Simulation summary

r²SCAN predicts that Ti2WSi2 (space group P4/mbm) has an E_form of -0.70 eV/atom.

r2SCAN+rVV10 predicts that KPbPu2Cl8 (space group Pmmm) has an E_form of -2.20 eV/atom.